DFT results

| Formula | Symmetry | Method | Result |
|---|---|---|---|
| CdIn2SeS3 | Imm2 | r2SCAN meta-GGA | volume 24.1 Å³/atom |
| chalcopyrite LiGaTe2 | I-42d | HSE06 hybrid DFT | net moment 0.00 μB/atom |